{"compound": "CuZnSn4O10", "space_group": "Amm2", "method": "r²SCAN", "density [g/cm³]": 6.046, "mean distance to the nearest neighbour [Å]": 2.000, "lattice constant a [Å]": 10.19, "lattice constant b [Å]": 3.979, "lattice constant c [Å]": 10.34, "mean distance from the Cu site to its 6 nearest neighbours [Å]": 2.155}
{"compound": "MgZnHgTe3", "space_group": "Imm2", "method": "PBEsol", "density [g/cm³]": 5.852, "mean distance to the nearest neighbour [Å]": 2.718, "lattice constant a [Å]": 4.466, "lattice constant b [Å]": 4.485, "lattice constant c [Å]": 19.07, "mean distance from the Mg site to its 4 nearest neighbours [Å]": 2.776}
{"compound": "ZrTi2PdSi4", "space_group": "Pm", "method": "PBEsol", "density [g/cm³]": 5.453, "mean distance to the nearest neighbour [Å]": 2.473, "lattice constant a [Å]": 4.949, "lattice constant b [Å]": 3.669, "lattice constant c [Å]": 6.803, "β of the conventional cell [°]": 90.69}
{"compound": "Sc₂Nb₂Al₃", "space_group": "P6/mmm", "method": "PBEsol", "density [g/cm³]": 4.754, "mean distance to the nearest neighbour [Å]": 2.679, "lattice constant a [Å]": 5.258, "lattice constant c [Å]": 5.203, "mean distance from the Nb site to its 8 nearest neighbours [Å]": 2.881}
{"compound": "GeSc₂S₂Te₂", "space_group": "R3m", "method": "rev-vdW-DF2", "density [g/cm³]": 4.385, "mean distance to the nearest neighbour [Å]": 2.636, "lattice constant a [Å]": 3.675, "lattice constant c [Å]": 46.80, "mean distance from the Sc site to its first shell of neighbours [Å]": 2.968}
{"compound": "ordered Ge₀.₅Si₀.₅O₂", "space_group": "Cmmm", "method": "PBE", "density [g/cm³]": 5.141, "mean distance to the nearest neighbour [Å]": 1.823, "lattice constant a [Å]": 6.126, "lattice constant b [Å]": 6.202, "lattice constant c [Å]": 2.801, "mean distance from the Ge site to its 6 nearest neighbours [Å]": 1.900}
{"compound": "MoAg", "space_group": "Cmmm", "method": "PBE", "density [g/cm³]": 10.29, "mean distance to the nearest neighbour [Å]": 2.661, "shortest distance from Ag to its first shell of neighbours [Å]": 2.661}
{"compound": "CuAl₃", "space_group": "P4/mmm", "method": "r²SCAN", "density [g/cm³]": 4.115, "mean distance to the nearest neighbour [Å]": 2.632, "lattice constant a [Å]": 2.765, "lattice constant c [Å]": 7.629, "shortest distance from Cu to another atom [Å]": 2.588}